{"formula": "tetragonal copper hafnium phosphide (CuHfP2)", "sg": "P4/nmm", "xc": "PBEsol", "remark": "doubtful: the average over energy may be far from the value at the Fermi level itself, and can even change the other way", "density of states within about 0.2 eV of the Fermi energy [states/eV per atom]": 0.305}